Computed values

1. bare NiAl(110), surface Ni atom (bonded to 6 Al and 4 Ni, and to P of the adsorbate; 0.1 Å above the adsorbate-free surface's top heavy atom) beside intact adsorbed PCl3, coverage 1.08 per nm²: r²SCAN+rVV10 (remark: at best metastable, as a reacted form is lower) shortest Ni–Al bond length 2.52 angstrom, longest Ni–Al bond length 2.55 angstrom, d_min(Ni–Ni) 2.91 angstrom, max. Ni-Ni bond distance 2.94 angstrom, Ni–P(ads) bond length 2.10 angstrom